Calculated properties

| compound | space group | case | theory | remark | result |
|---|---|---|---|---|---|
| CoPtNi3 | I4mm | - | HISS | - | density of states within about 0.2 eV of the Fermi energy 0.382 states/eV per atom; spin polarization near the Fermi level -47.28 %; largest atomic spin magnetic moment 2.004 Bohr magnetons |
| TiAl8(001) surface | I4/mmm | film 5.8 angstroms in thickness | r2SCAN | doubtful | density of states within about 0.2 eV of the Fermi energy 0.516 states/eV per atom |
| AuSn(001) surface | Pnma | film 11.1 angstroms in thickness | PBEsol | doubtful | density of states within about 0.2 eV of the Fermi energy 0.509 states/eV per atom |
| CaNiGa4(001) surface | Pmma | film 20.5 angstroms in thickness | r2SCAN | - | density of states within about 0.2 eV of the Fermi energy 0.247 states/eV per atom |
| TiNi3Zn2(110) surface | P4/mmm | film 5.8 angstroms in thickness | r2SCAN | - | density of states within about 0.2 eV of the Fermi energy 0.552 states/eV per atom |
| ScPdGa | - | (001)-cut slab, ≈8 Å thick, Ga → In substitution at the outermost Ga sites | r2SCAN | - | density of states within about 0.2 eV of the Fermi energy 0.767 states/eV per atom |
| BaAg5Zn2(010) surface | Immm | film 11.4 angstroms in thickness | PBEsol | - | density of states within about 0.2 eV of the Fermi energy 0.412 states/eV per atom |
| Zr2GaN(11-20) surface | R3m | film 8.1 angstroms in thickness | r2SCAN+SOC | - | density of states within about 0.2 eV of the Fermi energy 0.582 states/eV per atom |
| PdSeS | P3m1 | - | rev-vdW-DF2 | - | density of states within about 0.2 eV of the Fermi energy 0.387 states/eV per atom; mean Fermi velocity ⟨v_F⟩ 4.935 10⁵ m/s |
| MnRhPtAl(110) surface | F-43m | film 4.3 angstroms in thickness | PBEsol | - | density of states within about 0.2 eV of the Fermi energy 0.439 states/eV per atom; spin polarization near the Fermi level 16.62 %; largest atomic spin magnetic moment 3.839 Bohr magnetons |
| Nb8Ir | I4/mmm | - | PBEsol | - | density of states within about 0.2 eV of the Fermi energy 0.779 states/eV per atom; Hill-averaged shear modulus G_H 65.07 GPa; Young's modulus E in the Hill approximation 176.6 GPa; C11 322.7 GPa; C12 148.2 GPa; C13 152.7 GPa |
| YNi2Al2(100) surface | I4/mmm | film 6.0 angstroms in thickness | HSE06 | doubtful | density of states within about 0.2 eV of the Fermi energy 0.566 states/eV per atom |
| Pt8Al(100) surface | I4/mmm | film 4.1 angstroms in thickness | SG4 | - | density of states within about 0.2 eV of the Fermi energy 2.018 states/eV per atom |
| Zr3Ir2PdAl3 | - | (10-10) film, about 12 Å thick (on the ordered crystal's own axes), with Ta for the outermost Zr | LDA | - | density of states within about 0.2 eV of the Fermi energy 0.671 states/eV per atom |
| Ca2FeO3Br | P4/nmm | 2D sheet, number of layers: 1 | BEEF-vdW | not the ground state | density of states within about 0.2 eV of the Fermi energy 0.355 states/eV per atom; spin polarization near the Fermi level -74.41 %; largest atomic spin magnetic moment 3.514 Bohr magnetons |
| La3Pt2Ge4 | C2/m | - | PBEsol | - | density of states within about 0.2 eV of the Fermi energy 0.505 states/eV per atom |
| Pd7SnGe2(100) surface | I4/mmm | film 6.0 angstroms in thickness | HSE06 | - | density of states within about 0.2 eV of the Fermi energy 0.264 states/eV per atom |
| MgSc3Fe2(110) surface | P4/mmm | film 6.6 angstroms in thickness | r2SCAN | - | density of states within about 0.2 eV of the Fermi energy 0.934 states/eV per atom; spin polarization near the Fermi level -34.42 %; largest atomic spin magnetic moment 2.752 Bohr magnetons |
| AgCu5 | Amm2 | (110) surface, 5.5 Å film | PBEsol | doubtful | density of states within about 0.2 eV of the Fermi energy 0.329 states/eV per atom |
| Ag4Zn2Ga5(110) surface | C2/m | film 8.7 angstroms in thickness | LDA | - | density of states within about 0.2 eV of the Fermi energy 0.284 states/eV per atom |
| Mg2Ir2Al | Immm | (100) surface, 7.8 Å film | PBEsol | - | density of states within about 0.2 eV of the Fermi energy 0.676 states/eV per atom |
| CoAsS | Pmn21 | (010) surface, 4.5 Å film | PBEsol | - | density of states within about 0.2 eV of the Fermi energy 0.552 states/eV per atom |
| Ti2Te3 | C2/m | - | r2SCAN | - | density of states within about 0.2 eV of the Fermi energy 0.718 states/eV per atom |
| Sc4TiIr5 | P4/mmm | (110) surface, 8.7 Å film | r2SCAN+D3(BJ) | - | density of states within about 0.2 eV of the Fermi energy 0.638 states/eV per atom |
| Sc6As2S(110) surface | C2/m | film 14.1 angstroms in thickness | r2SCAN | - | density of states within about 0.2 eV of the Fermi energy 1.107 states/eV per atom |
| Ir4Co(110) surface | I4/m | film 4.2 angstroms in thickness | LDA | - | density of states within about 0.2 eV of the Fermi energy 1.863 states/eV per atom; spin polarization near the Fermi level -11.45 %; largest atomic spin magnetic moment 0.915 Bohr magnetons |
| Y2PdAuAl4(010) surface | Amm2 | film 4.3 angstroms in thickness | WC | - | density of states within about 0.2 eV of the Fermi energy 0.724 states/eV per atom |
| TaNi5 | C2/m | - | PBEsol | - | density of states within about 0.2 eV of the Fermi energy 0.802 states/eV per atom; Hill-averaged shear modulus G_H 96.09 GPa; Young's modulus E in the Hill approximation 254.2 GPa; ν (Hill average) 0.323; polycrystalline P-wave velocity 5.645 km/s; transverse acoustic velocity v_T in polycrystalline form 2.888 km/s |
| CaZn3Ge2(100) surface | C2/m | film 21.5 angstroms in thickness | vdW-DF3-opt2 | - | density of states within about 0.2 eV of the Fermi energy 0.275 states/eV per atom |
| MnFe2Al3 | - | (101) film, about 8 Å thick ({310} on the underlying cubic axes), with In for the outermost Al | optB86b-vdW | - | density of states within about 0.2 eV of the Fermi energy 1.084 states/eV per atom; spin polarization near the Fermi level -52.47 %; largest atomic spin magnetic moment 2.724 Bohr magnetons |
| ScNb2B6(10-10) surface | P6/mmm | film 4.6 angstroms in thickness | PBEsol | - | density of states within about 0.2 eV of the Fermi energy 0.500 states/eV per atom |
| BaAsF | C2/m | - | PBEsol | - | density of states within about 0.2 eV of the Fermi energy 0.126 states/eV per atom |